Simulation summary

Calculations on an I atom (in I3Si; bonded to Si) of reacted SiI4 (split into I3Si (on Al and O) and I (on Al)) on bare (0001) surface of α-Al₂O₃ (coverage = 0.73/nm2) with r²SCAN ΔSCF on r²SCAN+rVV10 geometries (remark: its lab check passed, but had no case like this; other products may be lower) yield a core-level I 3d5/2 binding energy (from the vacuum level of the adsorbate-free surface, calibrated to one measured line) of 625.75 eV. With r²SCAN ΔSCF on r²SCAN+rVV10 geometries, we obtain for an I atom (bonded to Ti; one of 2 alike) of intact adsorbed TiI4 on a-SiO₂ with OH coverage of 4.1 nm⁻² (coverage = 0.69/nm2) (remark: its lab check passed, but had no case like this; one small patch, and a learned potential made the glass; the surface is metastable, as it has a lower form) a core-level I 3d5/2 binding energy (from the vacuum level of the adsorbate-free surface, calibrated to one measured line) of 624.14 eV.